First-principles data

Crystal & Space group & Case & Method & Result \\
\hline
ordered InP$_{0.2}$As$_{0.4}$Sb$_{0.4}$ & No. 44 & (001) in-plane biaxial strain of +3% & DFT-PBE & maximum first-shell bond length around antimony 2.890 Å; relative change in the (001) interplanar spacing -3.221 % \\
Ge2Sb2Se2Te3 & Cm & -1.2% biaxial strain in the (001) plane & DFT-PBEsol & maximum first-shell bond length around antimony 3.092 Å; relative change in the (001) interplanar spacing 0.632 % \\
SbSI & Pnma & +1.5% uniaxial strain along [001] & PBE+D3(BJ) & maximum first-shell bond length around antimony 2.686 Å; average strain perpendicular to the loading direction -0.312 % \\
Ga5As4Sb & Cm & +1.5% uniaxial strain along [010] & DFT-PBEsol & maximum first-shell bond length around antimony 2.628 Å; average strain perpendicular to the loading direction -0.372 % \\